compound & space group & system & theory & remark & result \\
\hline
ordered HfSn0.5Si0.5O4 & #119 & +2.4% uniaxial strain along [110] & DFT (r2SCAN) & - & E(ε) − E(0) 2.964 meV/atom; uniaxial stress (tension positive) 3.382 GPa \\
Co6Pd & P-3m1 & +1.5% biaxial strain in the (0001) plane & PET-OMat-S (machine-learned potential) & - & E(ε) − E(0) 5.808 meV/atom; mean biaxial stress (tension positive) 5.184 GPa \\
molybdenum (Mo) & - & +2.4% uniaxial strain along [111] & EAM (force field) & - & E(ε) − E(0) 7.707 meV/atom; uniaxial stress (tension positive) 6.441 GPa \\
Pb4S3Se & R-3m & -1.5% biaxial strain in the (0001) plane & DFT (PBEsol) & - & E(ε) − E(0) 3.028 meV/atom; mean biaxial stress (tension positive) -1.240 GPa \\
ZnPdMg2 & #123 & -3% uniaxial strain along [110] & PET-OMat-S (machine-learned potential) & - & E(ε) − E(0) 3.335 meV/atom; uniaxial stress (tension positive) -1.966 GPa \\
BaPbTi2O6 & P4/mmm & -2.25% biaxial strain in the (001) plane & DFT (PBEsol) & - & E(ε) − E(0) 14.94 meV/atom; mean biaxial stress (tension positive) -8.878 GPa \\
ilmenite-type manganese metastannate & - & +2.25% shear strain between [11-20] and [0001] & SevenNet-l3i5 (machine-learned potential) & not the ground state & E(ε) − E(0) 0.706 meV/atom; shear stress τ 0.805 GPa \\
CdZnSn4O10 & Amm2 & -2% biaxial strain in the (010) plane & DFT (LDA) & - & E(ε) − E(0) 8.472 meV/atom; mean biaxial stress (tension positive) -5.197 GPa \\